Simulation summary

KBaFe2Br8 (space group P1)
functional: r²SCAN+U+rVV10
hole mass (at 5° from a): 15 m_e
hole mass (at 5° from the normal to the ac plane): 49 m_e

Cl2 Cs8 O3 (space group C2/m, monoclinic)
functional: r²SCAN+rVV10
hole mass (along c): 3.8 m_e
hole mass (along b): 14 m_e
hole mass (normal to the bc plane): 45 m_e

AsF3 (space group Pna21)
functional: r²SCAN+rVV10
hole mass (along b): 1.7 m_e
hole mass (along c): 1.8 m_e
hole mass (along a): 2.9 m_e

Ca1 Se4 Y2 (space group Imma, orthorhombic)
functional: r²SCAN+rVV10
hole mass (along b): 0.57 m_e
hole mass (along c): 1.1 m_e
hole mass (along a): 2.2 m_e

Ag1 As1 Se2 (space group P3m1, trigonal)
functional: r²SCAN+rVV10
hole mass (in the ab plane): 0.083 m_e
hole mass (along c): 2.7 m_e

Br2 I2 K2 Pd1 (space group Pmm2, orthorhombic)
functional: r²SCAN+rVV10
hole mass (along a): 0.77 m_e
hole mass (along b): 4.5 m_e
hole mass (along c): 8.3 m_e

Bi(HF)(BF4)2F (space group P21/m)
functional: r²SCAN+rVV10
hole mass (at 19° from the normal to the bc plane): 4.0 m_e
hole mass (along b): 5.1 m_e
hole mass (at 19° from c): 13 m_e

C12H24Cl4CuN6O8S2 (space group P-1)
functional: r²SCAN+rVV10
hole mass (along b): 2.3 m_e

ordered Cs0.5Li0.5Cl (space group P4/nmm, tetragonal)
functional: r²SCAN+rVV10
hole mass (in the ab plane): 0.83 m_e

Pa2 Ra1 S6 (space group P-31m, trigonal)
functional: r²SCAN+rVV10
hole mass (in the ab plane): 0.72 m_e
hole mass (along c): 1.1 m_e

cerium(IV) bromide (space group C2/m, monoclinic)
functional: r²SCAN+rVV10
hole mass (along b): 2.6 m_e
hole mass (at 17° from the normal to the bc plane): 3.4 m_e
hole mass (at 17° from c): 5.6 m_e

C6H6NO8PrS (space group P-1, triclinic)
functional: r²SCAN+rVV10
hole mass (at 10° from c): 9.7 m_e
hole mass (at 6° from a): 10 m_e

C16H18Cl2N2O10Pd (space group P-1, triclinic)
functional: r²SCAN+rVV10
hole mass (along a): 1.5 m_e

O6 Sr1 Te2 (space group P312, trigonal)
functional: r²SCAN
hole mass (in the ab plane): 3.3 m_e
hole mass (along c): 6.2 m_e

Ca1 S4 Sn2 (space group Ama2, orthorhombic)
functional: r²SCAN+rVV10
hole mass (along c): 0.62 m_e
hole mass (along a): 0.63 m_e
hole mass (along b): 0.69 m_e

LaAs5 (space group P21/m)
functional: r²SCAN
hole mass (along b): 0.35 m_e
hole mass (at 6° from c): 0.98 m_e
hole mass (at 6° from the normal to the bc plane): 1.6 m_e

As3 Li1 Zn4 (space group R-3m, rhombohedral)
functional: r²SCAN
hole mass (in the ab plane): 0.43 m_e
hole mass (along c): 1.3 m_e

As1 Br6 K3 (space group P21/c, monoclinic)
functional: r²SCAN+rVV10
hole mass (at 8° from the normal to the ab plane): 4.2 m_e
hole mass (at 8° from a): 5.9 m_e
hole mass (along b): 7.7 m_e

Bi2 Ge1 Po4 (space group R-3m, rhombohedral)
functional: r²SCAN+rVV10
hole mass (in the ab plane): 0.096 m_e
hole mass (along c): 0.18 m_e

K2UO4 (space group I4/mmm)
functional: r²SCAN
hole mass (in the ab plane): 4.1 m_e
hole mass (along c): 30 m_e

K2 Mg1 S2 (space group Ibam, orthorhombic)
functional: r²SCAN+rVV10
hole mass (along c): 1.3 m_e
hole mass (along b): 2.5 m_e
hole mass (along a): 15 m_e

(NH4)2Zn(H2P2O7)2·2H2O (space group P-1, triclinic)
functional: r²SCAN+rVV10
hole mass (at 10° from b): 8.5 m_e
hole mass (at 21° from c): 20 m_e

Ca1 Rb2 S4 Th1 (space group P2/m, monoclinic)
functional: r²SCAN+rVV10
hole mass (at 17° from [101]): 0.95 m_e
hole mass (along b): 1.5 m_e
hole mass (at 11° from [10−1]): 3.2 m_e

BaTcO4I (space group C2/m)
functional: r²SCAN+rVV10
hole mass (along c): 0.62 m_e